Calculated properties

With transition-state theory on HSE06-D3(BJ)//r²SCAN+rVV10, we obtain for the reaction N2H4(g) → N2H3* + H* (dissociative adsorption; N2H3 goes to the In atom and H to the N atom) at two bonded surface atoms (bare In and bare N) on clean InN (112̄0) (in-plane supercell area 1.40 nm²) (remark: r2SCAN+rVV10 missed its lab check on barriers; a higher saddle may lie on the way) a log10 of the rate constant of crossing the barrier in s⁻¹ (from the adsorbed state, 400 °C) of 4.8, a log10 of the rate constant of crossing the barrier in s⁻¹ (from the adsorbed state, 550 °C) of 6.4 and a log10 of the rate constant of crossing the barrier in s⁻¹ (from the adsorbed state, 700 °C) of 7.5.